Y₃Zn₂Ga (P4/mmm, tetragonal)
functional: r2SCAN meta-GGA
resistivity at 300 K: 46 μΩ cm

TaNbSi₂C₄ (P3m1, trigonal)
functional: r2SCAN meta-GGA
resistivity at 300 K: 104 μΩ cm

HfW₂TiSi₄ (Pm, monoclinic)
functional: r2SCAN meta-GGA
remark: doubtful
resistivity at 300 K: 67 μΩ cm

RuPt₃ (P4/mmm, tetragonal)
functional: DFT (PBEsol)
resistivity at 300 K: 10 μΩ cm

Mo₃IrPt₂ (P4/mmm, tetragonal)
functional: DFT (PBEsol)
resistivity at 300 K: 24 μΩ cm

TiReSi (P6̄2m, hexagonal)
functional: DFT (PBEsol)
resistivity at 300 K: 52 μΩ cm

AgAl (P4₂/mmc, tetragonal)
functional: r2SCAN meta-GGA
resistivity at 300 K: 10 μΩ cm

AgO (P4₂/mmc, tetragonal)
functional: r2SCAN meta-GGA
resistivity at 300 K: 106 μΩ cm

MoCu₃ (P4/mmm, tetragonal)
functional: DFT (PBEsol)
resistivity at 300 K: 9 μΩ cm

ZrTaSi (Fmmm, orthorhombic)
functional: DFT (PBEsol)
resistivity at 300 K: 27 μΩ cm

La₄Ag₂O (I4/mmm, tetragonal)
functional: DFT (PBEsol)
remark: doubtful
resistivity at 300 K: 70 μΩ cm

TaWNb₂P₄ (Fmm2, orthorhombic)
functional: DFT (PBEsol)
resistivity at 300 K: 18 μΩ cm

Y4P3Se (I4/mmm)
functional: r2SCAN meta-GGA
resistivity at 300 K: 16 μΩ cm

Cu3AuN (Pm-3m)
functional: r2SCAN meta-GGA
resistivity at 300 K: 12 μΩ cm

LaPtP (P6₃/mmc, hexagonal), with the lattice vectors of LaPtAs
functional: r2SCAN meta-GGA
remark: doubtful
resistivity at 300 K: 66 μΩ cm

PtNiCuAl₃ (P3m1, trigonal), uniaxial strain ∥ [11̄00]: +2.4%, transverse dimensions constant
functional: DFT (PBEsol)
resistivity at 300 K: 11 μΩ cm